Simulation summary

## cubic Ti4Co7Ge6 [Im-3m], Nb incorporated on the Ti sublattice, site fraction 1/8
HSE results
substitution energy E_sub: 1.0 eV

## orthorhombic Hf4CN [Cmmm], W incorporated on the Hf sublattice (next to 2 C and 1 N), site fraction 1/16
PET-OMat-S (machine-learned potential) results
substitution energy E_sub: 0.8 eV

## monoclinic scandium monogermanide [C2/c], Sn incorporated on the Ge sublattice, site fraction 1/14
SOGGA results
remark: doubtful: it includes the strain energy of another functional's geometry
substitution energy E_sub: 0.7 eV

## chalcopyrite ZnGeP2 [I-42d], Pd substituting for Zn, 1 in 8
GGA-PBEsol results
remark: doubtful
substitution energy E_sub: 0.6 eV

## monoclinic ScCu2InO4 [C2/m], Ag incorporated on the Cu sublattice (site 2 of 3), site fraction 1/8
r2SCAN+rVV10 results
substitution energy E_sub: 0.6 eV

## Pd2Si [P31m], As substituting for Pd (4-fold site), 1 in 18
r²SCAN results
substitution energy E_sub: 3.3 eV

## MgScIrPt [P4mm], Cd substituting for Mg, 1 in 8
r2SCAN+SOC results
remark: doubtful: it includes the strain energy of another functional's geometry
substitution energy E_sub: 1.1 eV

## trigonal Sn3Pt2S8Se2 [P3m1], Sb incorporated on the S sublattice (site 5 of 8), site fraction 1/24
r²SCAN results
remark: doubtful: it includes the strain energy of another functional's geometry
substitution energy E_sub: 0.9 eV

## triclinic La8FeGa2 [P-1], Ba incorporated on the La sublattice (next to 4 Ga and 10 La), site fraction 1/24
r2SCAN+rVV10+SOC results
remark: doubtful: it includes the strain energy of another functional's geometry
substitution energy E_sub: 0.4 eV

## hexagonal AuCuGa2O4 [P-6m2], Ni incorporated on the Cu sublattice, site fraction 1/4
r²SCAN results
substitution energy E_sub: 0.6 eV

## tetragonal silicon disulfide, Sn incorporated on the Si sublattice, site fraction 1/16
rev-vdW-DF2 results
remark: doubtful: it includes the strain energy of another functional's geometry
substitution energy E_sub: 1.3 eV

## cubic HfRu3C [Pm-3m], F incorporated on the C sublattice, site fraction 1/8
r²SCAN results
substitution energy E_sub: 3.5 eV

## akimotoite (MgSiO3) [R-3], Rh substituting for Mg, 1 in 14
HSE results
remark: doubtful: it includes the strain energy of another functional's geometry
substitution energy E_sub: 5.9 eV

## cubic LiZrPdAl [F-43m], Ta incorporated on the Zr sublattice, site fraction 1/8
r2SCAN+SOC results
substitution energy E_sub: 1.8 eV

## tetragonal TaRu2In [P4/mmm], Tl incorporated on the In sublattice, site fraction 1/8
HSE results
remark: doubtful: it includes the strain energy of another functional's geometry
substitution energy E_sub: 1.3 eV

## tetragonal ScV4Al8 [I4/mmm], Si incorporated on the Al sublattice (10-fold site), site fraction 1/16
r²SCAN results
substitution energy E_sub: -0.4 eV

## rhombohedral NaBa3TaO6 [R-3c], Ge incorporated on the Ta sublattice, site fraction 1/4
r²SCAN results
substitution energy E_sub: 7.2 eV

## HfTa2Nb2C5 [R-3m], Ti substituting for Ta, 1 in 8
GGA-PBEsol results
substitution energy E_sub: -0.8 eV

## MgCd2STe2 [P3m1], Hg substituting for Cd (next to 3 S and 1 Te), 1 in 8
GGA-PBEsol results
substitution energy E_sub: 0.8 eV

## RuTlOCl4, Te incorporated on the Cl sublattice in a sheet, site fraction 1/16
HSE results
remark: doubtful: it includes the strain energy of another functional's geometry
substitution energy E_sub: 0.4 eV

## tetragonal ZrAu [P4/nmm], Pd incorporated on the Au sublattice, site fraction 1/16
r2SCAN+SOC results
remark: doubtful: it includes the strain energy of another functional's geometry
substitution energy E_sub: -0.1 eV

## orthorhombic In3Ga3As5Sb [Pmm2], Pb incorporated on the In sublattice (next to 4 As), site fraction 1/6
DFT-LDA results
remark: doubtful: it includes the strain energy of another functional's geometry
substitution energy E_sub: 1.2 eV

## orthorhombic dicalcium cuprate [Immm], P incorporated on the O sublattice (next to 2 Cu), site fraction 1/15
r2SCAN-L results
remark: doubtful: it includes the strain energy of another functional's geometry
substitution energy E_sub: 5.8 eV

## hexagonal WNi7 [P-6m2], Mn incorporated on the Ni sublattice (site 3 of 3), site fraction 1/21
HSE results
remark: doubtful: the cell isn't fully relaxed
substitution energy E_sub: -2.8 eV

## hexagonal CoNb3S6 [P6_322], Sn incorporated on the Nb sublattice (site 1 of 2), site fraction 1/12
r²SCAN results
remark: doubtful: a missing or small moment may come from starting with too little spin, or none
substitution energy E_sub: 5.2 eV

## Hf4BiAsP2 [P-6m2], Ti substituting for Hf (3-fold site), 1 in 16
r2SCAN+SOC results
remark: doubtful: it includes the strain energy of another functional's geometry
substitution energy E_sub: 0.1 eV

## monoclinic Hf2N2O [P2_1/m], As incorporated on the N sublattice (4-fold site), site fraction 1/16
r²SCAN results
remark: doubtful: two programs disagree under PBEsol
substitution energy E_sub: 3.3 eV

## monoclinic ordered Hg0.25Zn0.75S [Pm], Se incorporated on the S sublattice (site 3 of 4), site fraction 1/16
MACE-MPA-0 (machine-learned potential) results
substitution energy E_sub: 0.1 eV

## orthorhombic Cd4Zn3S7 [Imm2], As incorporated on the S sublattice (site 4 of 7), site fraction 1/14
MACE-MPA-0 (machine-learned potential) results
substitution energy E_sub: 1.7 eV

## orthorhombic GeSi5 [Pmn2_1], Ga incorporated on the Ge sublattice, site fraction 1/4
DFT-LDA results
substitution energy E_sub: 0.6 eV

## β-HgS [F-43m], Ni substituting for Hg, 1 in 16
r²SCAN results
remark: doubtful: the run may have ended in a false, metastable or unconverged electronic or spin state
substitution energy E_sub: 0.2 eV

## tetragonal germanium nitride [I4_1/amd], Mn incorporated on the Ge sublattice (6-fold site), site fraction 1/12
optPBE-vdW results
remark: doubtful: it includes the strain energy of another functional's geometry
substitution energy E_sub: -0.9 eV